DFT results

compound, case, method, remark, result
IrO2(110)/LaOF(001) interface, -, r2SCAN+rVV10, -, shortest distance across 2.02 Å; interface dipole 0.54 eV
Nb3Si(110)/Te2O5(001) interface, -, r2SCAN+rVV10, this method failed a lab check: work of separation, work of separation 4.39 J/m²
P42/mnm GeO2(100) on Ama2 Sr2GeSe4(010), -, r2SCAN+rVV10 with HSE06 band edges, -, valence offset (film less substrate) -2.42 eV; conduction offset (film less substrate) -1.30 eV
Y5Sn3 on β-Ga2O3(-201), -, DFT (r2SCAN), -, interface energy -4.26 J/m²
Ti5Si3(0001)/Si0.5Ge0.5(111) interface with N substituted for Ge or Si, 1.88×10¹⁴ per cm², DFT (r2SCAN), another sort of site lies lower; the contact is strongly strained; the reference site may not be converged; a lone dopant may differ; an idealized interface; this method failed its lab check, segregation energy (from the interior of Si0.5Ge0.5) -4.25 eV; segregation energy (from the interior of Ti5Si3) -3.46 eV; partition energy (inside Ti5Si3 less inside Si0.5Ge0.5) -0.79 eV
ScRu contact on In2AsP(001), -, DFT (r2SCAN), -, interface energy -0.83 J/m²
Cu as an interstitial at the interface of NiGe(001) on Ge(001), 1.03×10¹⁴ per cm², hybrid DFT (HSE06), another sort of site lies lower; the contact is strongly strained; an idealized interface; the same calculation in r2SCAN failed its lab check, "energy relative to the main interface site (as an interstitial, in the interior of Ge) 1.89 eV; energy relative to the main interface site (as an interstitial, in the interface) 0.00 eV; energy relative to the main interface site (in place of Ni, in the fifth atomic layer of NiGe) 0.03 eV; energy relative to the main interface site (as an interstitial, in the interior of NiGe) 1.34 eV"
As(0001)/La3TaO7(110), -, r2SCAN+rVV10 with HSE06 band edges, this method failed a lab check: a barrier's change between two metals on one substrate, electron barrier 1.96 eV; hole barrier 2.97 eV
Pd(111)/PbF2(110) stack, -, r2SCAN+rVV10, -, spacing 2.48 Å
"ZrO2 covered by crystalline TiWC2, interfacial oxygen 2 nm⁻²", -, r2SCAN with HSE06 band edges, a learned potential made the glass; doubtful, hole barrier 3.20 eV
Pd2Ga on 4H-SiC(0001), -, DFT (r2SCAN), -, interface energy 1.56 J/m²
AgTaO3/NaTaO3 heterojunction on a (001) AgTaO3 substrate, -, a dielectric-dependent hybrid + spin-orbit coupling, -, hole barrier from the first layer into the second 0.814 eV; computed first layer's gap 3.324 eV; computed second layer's gap 4.349 eV
Fm-3m Al(100) on I-42m Cu2WS4(001), -, r2SCAN+rVV10 with HSE06 band edges, this method failed a lab check: a barrier's change between two metals on one substrate, electron barrier 0.60 eV; hole barrier 1.71 eV
Ti5Si4(100)/CdBr2(0001) [4H polytype] interface, -, r2SCAN+rVV10, -, shortest distance across 2.48 Å; interface dipole -0.81 eV
YIr2(100)/Cu2ZnGeSe4(001) interface, -, r2SCAN+rVV10, -, shortest distance across 2.53 Å; interface dipole -1.34 eV
Ta0.6Zn0.4O1.63N0.18 deposited on Ge, -, dielectric-dependent PBE0, a learned potential made the glass; this method failed its lab check, computed insulator gap 5.024 eV